Al4SbP3 (P21) was studied in PET-OMAD-S+D3(BJ) (machine-learned potential), where its lowest zone-center optical phonon frequency (negative if imaginary) equals 71.99 cm⁻¹.

Within DFT (LDA), rhombohedral Sr2TeBr2 (R-3m) (+2.25% strain along [0001], no Poisson relaxation) is found to have a lowest zone-center optical phonon frequency (negative if imaginary) of 54.57 cm⁻¹.

Within DFT-r2SCAN, trigonal Zr3S4Te2 (P-3m1) (ε_biax = +1% in the (0001) plane, all other strains zero) is found to have a computed band gap of 0.0 eV.

Within DFT-PBEsol, rhombohedral RbIBr2 (R-3m) (at the lattice parameters of KIBr2) is found to have a total (electronic + ionic) dielectric constant of 5.

Within PBEsol+DMFT, hexagonal La2Ni2AsP (P-6m2) is found to have a largest persistent d-electron local moment in the paramagnet of 0.047 μB, a largest unscreened (instantaneous) d-shell local moment of 0.999 μB and a QP mass enhancement of 1.138.

monoclinic PbSnTeSe (P2_1/m) (+1.2% shear deformation between [100] and [010]) was studied in DFT-PBEsol (remark: without LO-TO splitting), where its top zone-centre optical mode equals 123 cm⁻¹.

Within DFT-HSE06, trigonal MgCdZnO3 (P-3m1) (-3% axial strain in the [0001] direction) is found to have a computed direct gap E_g,dir of 2.825 eV.

Within DFT-r2SCAN, cubic Ba4Te3O (Pm-3m) is found to have a hole conductivity effective mass (directional harmonic mean) of 1.381 m0.